DFT results

With TPSS, we obtain for BN in Fmm2 (remark: doubtful: it includes the strain energy of another functional's geometry) a total energy with respect to the P63/mmc structure of 0.16 meV atom⁻¹. With AIREBO (force field), we obtain for diamond (C) (remark: doubtful: it includes the strain energy of another functional's geometry) a total energy with respect to the P63/mmc structure of -5.67 meV atom⁻¹. Calculations on zinc-blende NNb with PW91 (remark: doubtful: it includes the strain energy of another functional's geometry) yield a total energy with respect to the P63/mmc structure of 392.1 meV atom⁻¹.